Calculated properties

Crystal; Symmetry; Method; Result
Pd₂SBr₂; I4₁/amd; r²SCAN; "hole DOS mass 2.393 m_e; energy separation between the highest and second-highest valence bands at the VBM k-point 0.00 eV"
BP; R3m; r²SCAN; "hole DOS mass 0.737 m_e; energy separation between the highest and second-highest valence bands at the VBM k-point 0.00 eV"
lithium lead oxide (Li₂PbO₂); Fdd2; PBE; "hole DOS mass 3.721 m_e; energy separation between the highest and second-highest valence bands at the VBM k-point 1.38 eV"
lithium copper thorium iodide (LiCuThI₆); R3; r2SCAN+rVV10; "hole DOS mass 5.22 m_e; energy separation between the highest and second-highest valence bands at the VBM k-point 0.01 eV; closest approach in energy of the top valence band to the next lower band around the VBM 0.00 eV; mean valence-band hole mass parallel to the layers 1.51 m_e"
cesium yttrium telluride (CsYTe₂); P6₃/mmc; r2SCAN+rVV10; "hole DOS mass 2.47 m_e; energy separation between the highest and second-highest valence bands at the VBM k-point 0.00 eV; closest approach in energy of the top valence band to the next lower band around the VBM 0.00 eV"
sodium thallium scandium chloride (NaTl₂ScCl₆); Fm3̄m; r²SCAN; "hole DOS mass 9.376 m_e; energy separation between the highest and second-highest valence bands at the VBM k-point 0.22 eV; heavier-to-lighter carrier mean effective mass ratio 1.85; larger of the average electron and hole effective masses 3.82 m_e"